Simulation summary

We ran r2SCAN meta-GGA on orthorhombic La3AgN in Pnma and found that its shear modulus μ is 26 GPa and its tensile modulus is 68 GPa.
We ran r2SCAN meta-GGA on cubic Ca6TiO8 in Fm-3m and found that its shear modulus μ is 78 GPa and its tensile modulus is 190 GPa.
We ran r2SCAN+rVV10 on orthorhombic Rb2MnF8 in Pnma and found that its shear modulus μ is 11 GPa and its tensile modulus is 29 GPa.
When Mn3FeSi4 in R3 is calculated with r2SCAN meta-GGA, the shear modulus μ is 113 GPa and the tensile modulus is 282 GPa.
When Nb2CS MAX phase in P63/mmc is calculated with r2SCAN+rVV10, the shear modulus μ is 103 GPa and the tensile modulus is 266 GPa.
When SrNi3 in R-3m is calculated with GGA-PBEsol, the shear modulus μ is 44 GPa and the tensile modulus is 115 GPa.
When rhombohedral CrAl15Sb12As4 in R3m is calculated with r2SCAN+rVV10, the shear modulus μ is 27 GPa and the tensile modulus is 71 GPa.
We ran r2SCAN meta-GGA on tetragonal FeCo4 in I4/m and found that its shear modulus μ is 110 GPa and its tensile modulus is 279 GPa.
When triclinic Ca10AlTi8NbSi10O50 in P-1 is calculated with r2SCAN+U, the shear modulus μ is 75 GPa and the tensile modulus is 189 GPa.
When hexagonal ScRhIn in P-62m is calculated with r2SCAN+rVV10, the shear modulus μ is 37 GPa and the tensile modulus is 100 GPa.
We ran r2SCAN meta-GGA on hexagonal TiNbGa in P6_3/mmc and found that its shear modulus μ is 87 GPa and its tensile modulus is 219 GPa.
We ran DFT-LDA on Y31TiAg32 in Im-3m and found that its shear modulus μ is 32 GPa and its tensile modulus is 86 GPa.
We ran r2SCAN+rVV10 on monoclinic C2O2N2Br2 in P2_1/c and found that its shear modulus μ is 5 GPa and its tensile modulus is 13 GPa.
When NaCu3Sb2 in C2/m is calculated with r2SCAN meta-GGA, the shear modulus μ is 15 GPa and the tensile modulus is 40 GPa.
We ran r2SCAN meta-GGA on cubic Ti2MoAu in Fm-3m and found that its shear modulus μ is 65 GPa and its tensile modulus is 175 GPa.
When orthorhombic W13Mo3 in Amm2 is calculated with r2SCAN meta-GGA, the shear modulus μ is 156 GPa and the tensile modulus is 400 GPa.
When cubic Lu2MgTe4 in Fd-3m is calculated with r2SCAN+rVV10, the shear modulus μ is 16 GPa and the tensile modulus is 43 GPa.
We ran GGA-PBEsol on tetragonal LaCo2As2 in I4/mmm and found that its shear modulus μ is 57 GPa and its tensile modulus is 146 GPa.
When monoclinic bismuth disulfide (BiS2) in C2/m is calculated with r2SCAN+D4, the shear modulus μ is 19 GPa and the tensile modulus is 49 GPa.
When Rb2MoO4 in C2/m is calculated with r2SCAN+rVV10, the shear modulus μ is 10 GPa and the tensile modulus is 28 GPa.
We ran r2SCAN+rVV10 on Na2MoO4 in Fd-3m and found that its shear modulus μ is 35 GPa and its tensile modulus is 90 GPa.
We ran r2SCAN meta-GGA on Hf3Ta2Ge3C in P63/mcm and found that its shear modulus μ is 124 GPa and its tensile modulus is 304 GPa.
When orthorhombic TaVO5 in Pnma is calculated with r2SCAN+U, the shear modulus μ is 47 GPa and the tensile modulus is 126 GPa.
When CsCl-type LiPd is calculated with r2SCAN meta-GGA, the shear modulus μ is 32 GPa and the tensile modulus is 84 GPa.
We ran r2SCAN meta-GGA on cubic WCu63 in Fm-3m and found that its shear modulus μ is 57 GPa and its tensile modulus is 152 GPa.
When TiVC in I-42d is calculated with r2SCAN meta-GGA, the shear modulus μ is 113 GPa and the tensile modulus is 288 GPa.
When orthorhombic NbMo2 in Fmmm is calculated with r2SCAN meta-GGA, the shear modulus μ is 100 GPa and the tensile modulus is 262 GPa.
When Ta2MoIr in P42/mmc is calculated with r2SCAN meta-GGA, the shear modulus μ is 120 GPa and the tensile modulus is 313 GPa.
When CuAlP2S6 in R3 is calculated with r2SCAN meta-GGA, the shear modulus μ is 18 GPa and the tensile modulus is 44 GPa.
When Tl2SnCl6 in Fm-3m is calculated with r2SCAN+rVV10, the shear modulus μ is 12 GPa and the tensile modulus is 30 GPa.
We ran GGA-PBEsol on La2C2Se in C2/c and found that its shear modulus μ is 33 GPa and its tensile modulus is 86 GPa.
When orthorhombic Ca3Rh2P2 in Pbcm is calculated with r2SCAN meta-GGA, the shear modulus μ is 42 GPa and the tensile modulus is 108 GPa.